bond-breaking step that turns adsorbed CH₃CCH into adsorbed CH₂CCH plus hydrogen adatom on Al/Ir-terminated IrAl(110) by harmonic transition-state theory on r²SCAN+rVV10//rev-vdW-DF2 (remark: the same calculation in rev-vdW-DF2 missed its lab check on barriers) -> decadic logarithm of the forward rate coefficient in s⁻¹ at 200 °C 3.1, decadic logarithm of the forward rate coefficient in s⁻¹ at 300 °C 4.8, decadic logarithm of the forward rate coefficient in s⁻¹ at 400 °C 6.0, common logarithm of the rate constant of the back reaction in s⁻¹ per site, at 300 °C and unit coverages 3.2, log10 of the reaction probability per gas-surface collision at 300 °C 0.0
the reaction Ru(cyclo[C(CHCH3)CHCHCHCH])(EtCp)* → Ru(EtCp)* + cyclo[C(CHCH3)CHCHCHCH]* on Ru(10-11) by harmonic transition-state theory on optB88-vdW//rev-vdW-DF2 (remark: the same calculation in rev-vdW-DF2 missed its lab check on barriers; close to its periodic image, so may depend on the cell's size; no saddle, and the path may rise further) -> decadic logarithm of the forward rate coefficient in s⁻¹ at 200 °C 1.0, decadic logarithm of the forward rate coefficient in s⁻¹ at 300 °C 3.3, decadic logarithm of the forward rate coefficient in s⁻¹ at 400 °C 4.8, common logarithm of the rate constant of the back reaction in s⁻¹ per site, at 300 °C and unit coverages -3.9
reaction Al(N(CH3)2)I* → Al(N(CH3)2)* + I* on Al-terminated θ-CuAl2(001) by harmonic transition-state theory on rev-vdW-DF2 (remark: this method missed its lab check on barriers; the surface itself rearranges) -> decadic logarithm of the forward rate coefficient in s⁻¹ at 200 °C 6.5, decadic logarithm of the forward rate coefficient in s⁻¹ at 300 °C 7.6, decadic logarithm of the forward rate coefficient in s⁻¹ at 400 °C 8.3, common logarithm of the rate constant of the back reaction in s⁻¹ per site, at 300 °C and unit coverages 10.6
Ir(C₂H₅)Cl₂(ads) → Ir(C₂H₄)Cl₂(ads) + H(ads) on the Ir(111) surface by harmonic transition-state theory on rev-vdW-DF2 (remark: this method missed its lab check on barriers; further bonds break past the saddle) -> decadic logarithm of the forward rate coefficient in s⁻¹ at 200 °C 13.0, decadic logarithm of the forward rate coefficient in s⁻¹ at 300 °C 13.1, decadic logarithm of the forward rate coefficient in s⁻¹ at 400 °C 13.1, common logarithm of the rate constant of the back reaction in s⁻¹ per site, at 300 °C and unit coverages 10.0
dehydrogenation of Hacac* to acac* and H* over Mo(321), Hacac: acetylacetone (enol), acac: acetylacetonate by harmonic transition-state theory on optB88-vdW//rev-vdW-DF2 (remark: the same calculation in rev-vdW-DF2 missed its lab check on barriers) -> decadic logarithm of the forward rate coefficient in s⁻¹ at 200 °C 8.9, decadic logarithm of the forward rate coefficient in s⁻¹ at 300 °C 9.6, decadic logarithm of the forward rate coefficient in s⁻¹ at 400 °C 10.1, common logarithm of the rate constant of the back reaction in s⁻¹ per site, at 300 °C and unit coverages -1.9, log10 of the reaction probability per gas-surface collision at 300 °C 0.0
bond-breaking step that turns adsorbed CH₂CNCH₂ into adsorbed CH₂NCCH plus hydrogen adatom on Ni/Si-terminated NiSi(111) by harmonic transition-state theory on r²SCAN+rVV10//rev-vdW-DF2 (remark: the same calculation in rev-vdW-DF2 missed its lab check on barriers; the surface itself rearranges) -> decadic logarithm of the forward rate coefficient in s⁻¹ at 200 °C 4.7, decadic logarithm of the forward rate coefficient in s⁻¹ at 300 °C 6.2, decadic logarithm of the forward rate coefficient in s⁻¹ at 400 °C 7.2
bond-breaking step that turns adsorbed NH₂ into adsorbed NH plus hydrogen adatom on N/Ti-terminated TiN(100) by harmonic transition-state theory on RPBE//rev-vdW-DF2 -> decadic logarithm of the forward rate coefficient in s⁻¹ at 200 °C -4.2, decadic logarithm of the forward rate coefficient in s⁻¹ at 300 °C -1.3, decadic logarithm of the forward rate coefficient in s⁻¹ at 400 °C 0.7, common logarithm of the rate constant of the back reaction in s⁻¹ per site, at 300 °C and unit coverages 7.3
Rh(C₂H₄)(CO)₂(a) → Rh(CO)₂(a) + C₂H₄(a) on the rhodium (111) surface by harmonic transition-state theory on r²SCAN+rVV10//rev-vdW-DF2 (remark: the same calculation in rev-vdW-DF2 missed its lab check on barriers; DFT didn't follow the whole path; the slab's lower magnetic state isn't used) -> decadic logarithm of the forward rate coefficient in s⁻¹ at 200 °C 6.0, decadic logarithm of the forward rate coefficient in s⁻¹ at 300 °C 7.2, decadic logarithm of the forward rate coefficient in s⁻¹ at 400 °C 8.0, common logarithm of the rate constant of the back reaction in s⁻¹ per site, at 300 °C and unit coverages 7.7